Calculated properties

According to DFT-PBEsol, the neutral O vacancy (next to 1 Mn and 1 Ti) in Ba3MnO9Ti2 in P-3m1, trigonal (30-atom supercell) (remark: doubtful) has a calculated widest gap in the density of states around E_F of 0.623 eV.
According to r²SCAN+rVV10, a sheet of AlB2N3 in P63/mcm, hexagonal (1-layer slab) has a CBM depth below vacuum of 1.35 eV.
According to DFT-HSE06, a substitutional vanadium impurity at the Nb site in ilmenite lithium niobate (1 of 8 replaced) has a calculated widest gap in the density of states around E_F of 4.829 eV and a calculated E_gap (HOMO-LUMO) of 4.829 eV. In experiments on undoped LiNbO3 (R3c), the band gap is 4.0 eV (approximate).
At the rev-vdW-DF2 level, Ca2In6Mg(10-10) in P-3m1, trigonal (film thickness 11.1 Å) shows a workfunction of 3.65 eV.
At the PET-OMat-S (machine-learned potential) level, a substitutional Pd impurity at the Ni site (5-fold site) in Ga2Ni2Sr in Cmme, orthorhombic (1 of 12 replaced) shows a substitutional energy of -0.87 eV.
At the PET-OMat-S (machine-learned potential) level, AlIn2N4Sc in I-4, tetragonal shows an elastic stiffness coefficient c44 of 81.48 GPa, a ν_H of 0.312, a longitudinal sound velocity v_l (polycrystalline) of 6.443 km s⁻¹, a polycrystalline shear wave velocity of 3.366 km s⁻¹ and a Debye characteristic temperature from elastic data of 462.9 K.
According to DFT-r2SCAN, a neutral Fe-on-Mg antisite defect in Fe2Mg in P63/mmc, hexagonal (36-atom supercell) has an average nearest-neighbor outward relaxation at the defect site of -0.046 Å and a maximum atomic displacement in the host lattice of 0.057 Å.
According to DFT-HSE06, the (100) surface of Zr3GeO in Cmcm (7.0 Å film) has a density of states within about 0.2 eV of the Fermi energy of 0.445 states/eV per atom.